compound	space group	case	theory	remark	result
LiMgInTeO6	No. 33	-	r2SCAN+rVV10	-	magnetic moment 0.00 μB/atom
AlB2P3	Cc	(110) surface	DFT-r2SCAN	may be polar	surface energy 1.33 J/m2
La3O3(O2)2	No. 12	-	DFT-r2SCAN	-	formation energy -2.76 eV/atom
FeIrSi	Pnma	(001) surface	DFT-r2SCAN	-	work function 4.71 eV
SrPb6Cu2S8 (strontium lead copper sulfide)	No. 21	-	DFT-r2SCAN	-	volume 24.7 Å³/atom
AsSe2	C2	-	optB86b-vdW	-	density 5.13 g/cm³; energy above competing phases 23 meV/atom
BaYAgTe3 (barium yttrium silver telluride)	No. 63	-	r2SCAN+rVV10	-	shear modulus 21 GPa; Young's modulus 53 GPa
CsAg2VS4 (cesium silver vanadium sulfide)	No. 40	-	r2SCAN+rVV10	-	bulk modulus 20 GPa
Zn2Pt3O8 (zinc platinum oxide)	No. 212	-	DFT-r2SCAN	-	volume 11.7 Å³/atom
Ba5AcZn2Ta4O18	No. 10	-	DFT-r2SCAN	-	shear modulus 68 GPa; Young's modulus 178 GPa
Hf2NbCo3	R-3m	-	DFT-r2SCAN	-	density 11.56 g/cm³; cohesive energy 5.74 eV/atom; states at Fermi level 0.89 per eV per atom
SrSn2Se5 (strontium tin selenide)	No. 63	(1 3 4) surface	r2SCAN+rVV10	-	surface energy 0.50 J/m2